When the reaction Ru(EtCp)2(g) + 37 O3(g) → Ru(s) + 14 CO2(g) + 37 O2(g) + 9 H2O(g) is calculated with CCSD(T) with measured sublimation enthalpies, the ΔH_298K for the reaction is -136.09 eV.